DFT results

Within harmonic transition-state theory on optB88-vdW//rev-vdW-DF2, the reaction Al(Me-amd)(CH3)* → Al(Me-amd)* + CH3* on Ru(0001) (Me-amd: N,N'-dimethylacetamidinate) (remark: the same calculation in rev-vdW-DF2 missed its lab check on barriers; no saddle, as the path falls straight to the products) is found to have a log10 of the forward rate constant in s⁻¹ (200 °C) of 9.2, a log10 of the forward rate constant in s⁻¹ (300 °C) of 10.0, a log10 of the forward rate constant in s⁻¹ (400 °C) of 10.3 and a log10 of the backward rate constant in s⁻¹ (300 °C, per site at unit coverages) of 13.1.
Within LAK on r2SCAN geometries, a metal with a share of the trapped electrons at interstitial H (charge -1; with two electrons trapped on metals) in InGaZnO₄ in a low-density amorphous state at 4.75 g/cm³ (remark: such values missed their lab check; a learned potential made the glass; some sites may ionize in a larger cell; most sites include a lasting rearrangement of the glass; most sites are probably less stable than at charge +1) is found to have a size of the quadrupole coupling C_Q of ⁷¹Ga (mean over 5 sites where that is Ga) of 21.5 MHz, a size of the quadrupole coupling C_Q of ⁷¹Ga (lowest of 5 sites where that is Ga) of 18.2 MHz, a size of the quadrupole coupling C_Q of ⁷¹Ga (highest of 5 sites where that is Ga) of 25.0 MHz and a scatter (1σ) of the size of the quadrupole coupling C_Q of ⁷¹Ga (over 5 sites where that is Ga) of 3.0 MHz.
Within r2SCAN+rVV10//rev-vdW-DF2, surface decomposition of COH* to CO* + H* on the Si termination of TiSi₂(111) in the C54 phase (remark: not checked against measurements) is found to have a reaction energy (each species adsorbed separately) of -1.13 eV.
Within r2SCAN+rVV10, α-cristobalite SiO2(101) with 4.9 single silanols per nm², after adsorbing 1.2 HF per nm² (1.63 nm² cell) is found to have a number of broken back bonds in the cell of 0.0.
The reaction Ru(tmm)(CO)3 → Ru(tmm)(CO)2* + CO* (Ru(tmm)(CO)3 = tricarbonyl(trimethylenemethane)ruthenium) at a full inhibitor layer of aniline (bound by aniline → C6H6N* + ½ H2; 2.6 per nm²) on bare molybdenum(110) (1.54 nm² slab cell, gas phase at 10 Pa) was studied in transition-state theory on optB88-vdW//r2SCAN+rVV10 (remark: not checked against measurements; from a constrained structure, not a true saddle; the inhibitors move aside, over an unknown barrier; the top may be a constrained point on the way into the layer; with estimated vibrations), where its Arrhenius activation energy of the reaction from the adsorbed state (250 °C) equals 1.22 eV, its log10 of the rate constant of the reaction from the adsorbed state in s⁻¹ (250 °C) equals -1.0, its log10 of the reverse rate constant in s⁻¹ (250 °C) equals 4.1 and its log10 of the forward rate per site in s⁻¹, ignoring the reverse reaction (250 °C) equals -9.6.
The reaction [C5H7O2]* + MoCl5 → Cl* + [C5H7O2]MoCl4* at a full inhibitor layer of acetylacetone (enol) (bound by Hacac + OH* → C5H7O2* + H2O; 3.3 per nm²), less one molecule per cell, on amorphous HfO2 with 6.7 OH per nm² (1.19 nm² cell, gas at 10 Pa) was studied in transition-state theory on optB88-vdW//r2SCAN+rVV10 (remark: not checked against measurements; its electronic state is in doubt; one patch of a glass that a learned potential made; the product can fall back, so it assumes a further step that takes 1 s; with estimated vibrations), where its log10 of the net rate per site in s⁻¹, ignoring competing reactions (250 °C) equals -11.3, its log10 of the net rate per site in s⁻¹, ignoring competing reactions (400 °C) equals -11.9 and its log10 of the net rate per site in s⁻¹, ignoring competing reactions (550 °C) equals -12.2.
the aqueous oxidation of the Si-Si bond of SiH2(OH)-Si(SiH3)(GeH3)2 (a cluster model of SiGe) by HO2⁻ (1 M etchant, +3 explicit H2O, multi-step oxidation) was studied in PBE0-D3(BJ)/SMD//B3LYP-D4 (remark: this method missed its lab check), where its Gibbs energy of the reactant complex relative to the separated reactants (25 °C) equals -10.8 kJ/mol, its Gibbs energy of the first transition state relative to the separated reactants (Si-O forms, 25 °C) equals 25.4 kJ/mol, its Gibbs energy of the intermediate relative to the separated reactants (adduct, 25 °C) equals 4.8 kJ/mol, its Gibbs energy of the second transition state relative to the separated reactants (Si-O forms, Si-Si breaks, O-O breaks and H transfer, 25 °C) equals 17.6 kJ/mol and its Gibbs energy of the product complex relative to the separated reactants (25 °C) equals -490.6 kJ/mol.
Within transition-state theory on r2SCAN+rVV10, the reaction MoO2Cl2 → MoO2Cl* + Cl* at a full inhibitor layer of acetic acid (bound by AcOH → C2H3O2* + ½ H2; 7.4 per nm²) on bare tungsten(110) (1.48 nm² slab cell, gas phase at 10 Pa) (remark: not checked against measurements; from a constrained structure, not a true saddle; the inhibitors move aside, over an unknown barrier; with estimated vibrations) is found to have a log10 of the reverse rate constant in s⁻¹ (400 °C) of 9.8.
the reaction 2 Ni(iPr-dad)2(g) + 2 SiHCl3(g) → Ni2Si(s) + 2 iPr-dad(g) + SiCl4(g) + 2 CH3CHCH2(g) + 2 CH2CCH2(g) + 4 HCN(g) + 4 H2(g) + 2 HCl(g) (iPr-dad: 1,4-diisopropyl-1,4-diazabutadiene) was studied in optB88-vdW//rev-vdW-DF2 (remark: this method missed its lab check, putting depositions too far uphill), where its electronic reaction energy equals 12.98 eV, its reaction free energy with each gas at 1 bar (200 °C) equals 1.32 eV, its reaction free energy with each gas at 1 bar (300 °C) equals -0.76 eV and its reaction free energy with each gas at 1 bar (400 °C) equals -2.84 eV.
gaseous AsH(OMe) (name: hydrido(methoxo)arsenic) was studied in ωB97M-V//ωB97X-D3(BJ), where its As 4p share of the extra electron's orbital in the relaxed anion equals 93 % and its root-mean-square radius of the extra electron's orbital in the relaxed anion equals 1.8 Å.
Within ωB97M-V//PBE0-D3(BJ), the gas-phase reaction InH3 + H2S → InH2(SH) + H2 (remark: not checked against measurements; the barrier from the reactants' complex may be much higher) is found to have an activation enthalpy at 298 K (one step, from separated reactants) of 38.0 kJ/mol, a Gibbs energy of activation at 298 K and 1 bar (one step, from separated reactants) of 76 kJ/mol, a Gibbs energy of activation at 500 K and 1 bar (one step, from separated reactants) of 102 kJ/mol and a Gibbs energy of activation at 700 K and 1 bar (one step, from separated reactants) of 127 kJ/mol.
A Rh interstitial defect in β-Si₃N₄ (space group P6₃/m) (minimum-energy configuration at every charge state) was studied in hybrid DFT (HSE06) (remark: the supercell may bias an open shell's anisotropy; not checked against measurements), where its change in formation energy at a hydrostatic volume change of -1.5% (charge 0) equals 73 meV, its change in formation energy at a hydrostatic volume change of +1.5% (charge 0) equals -71 meV, its change in formation energy at -2% biaxial strain in the (001) plane (charge 0) equals 113 meV, its change in formation energy at +2% biaxial strain in the (001) plane (charge 0) equals -86 meV and its change in formation energy at +1% strain under uniaxial stress along [100] in the most favourable orientation (charge 0) equals -49 meV.